First-principles data

GGA-PBEsol predicts that S substituting for Te in PdTeSe [P3m1] (1 in 9) has a DOS near EF (about ±0.4 eV) of 0.410 states/eV per atom.